Task: estimate the HSE06 ΔSCF on r²SCAN+rVV10 geometries result for an F atom (bonded to Zn of the surface) of intact adsorbed ClF3 on clean surface of InGaZnO4 in the amorphous phase (surface coverage 0.86 nm⁻²) (remark: its lab check passed, but had no case like this; one small patch, and a learned potential made the glass; partly dissociated, with a bond stretched by over 18%; at best metastable, as a reacted form is lower).
Answer: binding energy E_b of the fluorine 1s level with respect to the vacuum level of the surface without adsorbates (calibrated to one measured line) 689.70 eV

Q: What does RPBE give for hcp Ru(0001) / 3.5 N atoms nm⁻² / hcp Ru(0001) (bottom layer named first, in-plane close-packed directions parallel) (remark: the same calculation in r2SCAN missed its lab check; an idealized interface)?
A: The W_sep,min is 3.41 J m⁻².

Task: estimate the detailed balance with unit sticking on r²SCAN+rVV10//rev-vdW-DF2 result for Co(tmeda)Cl2 adsorbed on Si-terminated CoSi2(111) (tmeda: tetramethylethylenediamine) (remark: the same calculation in rev-vdW-DF2 missed its lab check on binding energies; some starts fell apart, so it may be short-lived).
Answer: log₁₀ of the desorption rate coefficient in s⁻¹ at 200 °C -1.6, log₁₀ of the desorption rate coefficient in s⁻¹ at 300 °C 1.7 and log₁₀ of the desorption rate coefficient in s⁻¹ at 400 °C 4.1

Q: What does LDA give for Y-doped wurtzite Al0.67Sc0.33N with Y on 8.33% of cation sites ((0001)-oriented film at 0% epitaxial strain, biaxial, one Al28Sc16Y4N48 special quasirandom structure, uniform switching through the hexagonal layered (h-BN-type) phase) (remark: the same calculation in r2SCAN+rVV10 missed its lab check; real films switch at far lower fields)?
A: The ideal coercive field from the steepest point of the switching energy profile, forward is 18.2 MV/cm and the intrinsic coercive field from the maximum slope of the switching path, backward is 18.2 MV/cm.

Q: What does r²SCAN-D4//ωB97X-D3(BJ) give for the gas-phase dissociation HfCpCl3 → HfCpCl2 + Cl (remark: not checked against measurements)?
A: The dissociation energy at 0 K is 5.04 eV.

Task: estimate the RPBE on r²SCAN+rVV10 geometries result for Mn adatom on a free-standing 1T-HfSe2 monolayer with a nearest-neighbour Se divacancy across the layer, one vacancy in the top and one in the bottom face (remark: not checked against measurements; the top is a crossing of two electronic states; the empty opening is metastable; assumes that the spin changes freely).
Answer: through-sheet diffusion barrier from where the atom lands 1.25 eV

Q: What does r²SCAN+rVV10 give for wurtzite Al0.75Sc0.25N with Zn on 8.33% of the cation sites and O on 8.33% of the anion sites (unstressed, disorder represented by a single Al32Sc12Zn4N44O4 quasirandom cell) (remark: the same calculation in HSE06 missed its lab check)?
A: The calculated energy band gap (counting any defect levels) is 3.45 eV.

Task: estimate the PBE0-D3(BJ)/SMD//B3LYP-D4 result for Si–N hydrolysis at Si(NH2)2-NH in cyclic Si(NH2)2NH(SiH2NH)2 (silicon nitride cluster model, aq, H3PO4-assisted) (explicit solvation by 3 further H2O, 1 mol dm⁻³ etchant, associative mechanism as an alternative to the lowest route found) (remark: this method missed its lab check; ωB97M-V's Si-N barriers are far below those from measured etch rates).
Answer: effective activation Gibbs energy at 25 °C (maximum rise above the lowest preceding minimum, reactants included) 67.0 kJ/mol

Q: What does PBE0-D3(BJ)//ωB97X-D3(BJ) give for the exchange reaction MoF6(g) + SiH2I2(g) → MoF5I(g) + SiH2FI(g) (remark: not checked against measurements)?
A: The ΔH_r(T = 298 K) is -14.2 kJ/mol.

Task: estimate the HSE06-D3(BJ) on r²SCAN+rVV10 geometries result for an individual NH3 molecule on an unsupported graphene monolayer containing a single-ring six-vacancy cluster with 6 N_C substitutions on its rim (remark: r2SCAN+rVV10 missed its lab check on the few such cases measured; one such state, which may not be the lowest).
Answer: energy relative to the free gas (dissociated and chemisorbed) 0.045 eV

Q: What does RPBE on r²SCAN geometries give for one impact of a neutral 8 eV He atom on pristine W(100) (incident along the normal, on a line that passes 0.81 Å from W at the top and 1.67 Å from W 1.5 Å below the top, slab at 0 K, at the moment of the greatest force on the projectile) (remark: not checked against measurements; one trajectory, not a mean)?
A: The potential energy V (zero for the slab at rest with the projectile far away) is 6.08 eV.

Task: estimate the scalar-relativistic LDA result for a neutral Ne atom interacting with a neutral Co atom in vacuum (lowest electronic state found, unrestricted calculation) (remark: unlike r2SCAN's).
Answer: excess of α over β electrons at an interatomic distance of 1.5 Å 1 and excess of α over β electrons at an interatomic distance of 1.6 Å 1

Task: estimate the PBEsol result for perovskite (BaTiO3)_8 containing 4 substitutional Zr at Ti positions (one quasi-random cell, stress-free, space group Cc, pseudocubic axes a ≤ b ≤ c, single domain at 0 K and fixed strain) (remark: the same calculation in r2SCAN+rVV10 missed its lab check; the cell is polar, so this may be a frozen ferroelectric's response).
Answer: effective k value along c over ±1 MV/cm 83.5, field-induced polarization at 1 MV/cm along c (stiffer field polarity) 5.78 μC/cm², electrostatic energy density stored under a c-axis field of 1 MV/cm in the stiffer sense 2.62 J/cm³, induced polarization at 1 MV/cm in the softer direction along the c axis 8.82 μC/cm² and dielectric energy storage density at 1 MV/cm along the more polarizable of the +c and −c directions 4.10 J/cm³

Task: estimate the B2GP-PLYP-D3(BJ)//ωB97X-D3(BJ) result for the ion-pair process e⁻ + W(CO)4(NH3) → [W(CO)3(NH3)]⁻ + [CO]⁺ + e⁻ (gas phase) (remark: not checked against measurements).
Answer: thermochemical reaction threshold ΔE(0 K) 14.89 eV

Task: estimate the transition-state theory on HSE06-D3(BJ)//r²SCAN+rVV10 result for the reaction Si-H* + Ti(NMe2)4 → Si-Ti(NMe2)3* + HNMe2 (ligand exchange on a hydrogen-ended surface) on Si(100)-(2×1)-H with singly H-terminated dimer atoms (1.18 nm² surface cell) (remark: not checked against measurements; a lower path may exist).
Answer: log k (base 10, s⁻¹) referenced to the adsorbed state, T = 100 °C 5.3, log k (base 10, s⁻¹) referenced to the adsorbed state, T = 200 °C 6.9, log k (base 10, s⁻¹) referenced to the adsorbed state, T = 300 °C 8.0 and log k (base 10, s⁻¹) referenced to the adsorbed state, T = 400 °C 8.7

Q: What does HSE06 give for V_O defect in the interface region of a-HfO2 on a-In3GaZn2O8 (2.9 Å deep in the a-In3GaZn2O8 layer measured from interface 1, bonded to 2 Ga and 2 In) (remark: one site in one model; a charge may be bound only by the small cell)?
A: The net spin moment of the cell at charge +1 is 1 μB, the smallest Ga-In spacing across the vacancy for defect charge +1 is 3.25 Å and the peak single-atom spin from Hirshfeld population analysis, on In, in the +1 charge state is 0.28 μB.